DFT results

When a ScPtZn(130) slab [No. 63] is calculated with DFT (r2SCAN), the specific surface energy is 1.33 J m-2.